Simulation summary

Ge3 N8 Si3 in C2, (010) plane strained biaxially by +2%; LDA; electron effective mass m*: 0.36 mₑ
Mg1 O4 Sn1 Zn1 in Imma; GLLB-SC; electron effective mass m*: 0.35 mₑ
beta-quartz germanium(IV) oxide; PBEsol; electron effective mass m*: 0.42 mₑ
tungsten(IV) sulfide in P63/mmc, -0.75% uniaxial deformation along [1-100]; PBE+D3(BJ) (remark: doubtful); electron effective mass m*: 0.49 mₑ
Al3 B1 N6 Sc2 in Cm; LDA; electron effective mass m*: 1.28 mₑ
Cl1 In2 Sb1, 2D slab; RPBE; electron effective mass m*: 0.25 mₑ
Al1 Ga1 In2 O6 in R3, external pressure of 6 GPa; PBEsol; electron effective mass m*: 0.24 mₑ
C2 Si1 Zr1 in P63mc, (10-10) plane strained biaxially by -3%; PBEsol (remark: doubtful: the k-points may have missed a band edge, or a crossing of bands); electron effective mass m*: 0.24 mₑ
La2ScGaO6 in P4/mmm; PBEsol; electron effective mass m*: 0.58 mₑ
As1 Be1 K4 P1 in R3m, strained +1.12% in shear between [1-100] and [0001]; RPBE+D3; electron effective mass m*: 0.30 mₑ
C1 O4 Si1 in P-6m2; r²SCAN; electron effective mass m*: 0.65 mₑ
Cd2 Pb1 Te3 in Imm2; PBEsol; electron effective mass m*: 0.25 mₑ
Ag1 Cs6 Cu1 O2 in P-6m2, (0001) plane strained biaxially by -1.5%; r²SCAN; electron effective mass m*: 0.62 mₑ
BaFCl in P4/nmm; GLLB-SC; electron effective mass m*: 0.55 mₑ
Mg1 Pb1 Se2 in R3m; rev-vdW-DF2; electron effective mass m*: 0.33 mₑ
F6 K2 Na1 Sc1 in P4/mmm, (110) plane strained biaxially by +1.6%; LDA (remark: doubtful); electron effective mass m*: 4.41 mₑ
Ba2 O6 Sn1 Ti1 in Pmm2, (010) plane strained biaxially by -0.5%; PBE; electron effective mass m*: 0.35 mₑ
thallium cadmium triiodide in Cmcm; r²SCAN (remark: doubtful); electron effective mass m*: 1.20 mₑ
Hf1 O8 Si2 Sn1 in P3, external pressure of 4 GPa; PBEsol; electron effective mass m*: 0.89 mₑ
SnGe2SiO8 in Immm; PBEsol; electron effective mass m*: 0.26 mₑ
SnSi2Ge3 in Cm, Cm order; rSCAN (remark: doubtful); electron effective mass m*: 0.09 mₑ
alpha-tricadmium tellurate, (010) plane strained biaxially by -3%; PBEsol; electron effective mass m*: 0.18 mₑ
Br1 Cl4 Li5 in I4/mmm, external pressure of 8 GPa; PW91; electron effective mass m*: 0.43 mₑ
plumbous oxide in Cmce; LDA; electron effective mass m*: 0.25 mₑ
Ba1 Bi1 Cl1 O2 in Cmcm; LDA (remark: doubtful); electron effective mass m*: 0.85 mₑ
S1 Se1 Zn2 in P3m1, under uniaxial strain of +3% in the [11-20] direction, other dimensions fixed; PBEsol; electron effective mass m*: 0.12 mₑ
CuAu-ordered Ga2AsP in P-4m2; r2SCAN+D3(BJ) (remark: doubtful); electron effective mass m*: 0.32 mₑ
O12 Sr4 Ti3 Zr1 in Pmmm, (010) plane strained biaxially by +1%; r²SCAN; electron effective mass m*: 0.68 mₑ
Al3PN2 in Cmc21; SCAN; electron effective mass m*: 0.39 mₑ
Cd2 Se3 Zn1 in I-4m2, (001) plane strained biaxially by +1%; PBE; electron effective mass m*: 0.06 mₑ
h-boron nitride in P63/mmc; GFN1-xTB (tight binding); electron effective mass m*: 0.71 mₑ
Cd3 O8 Sn2 Zn1 in Pm; PBE; electron effective mass m*: 0.14 mₑ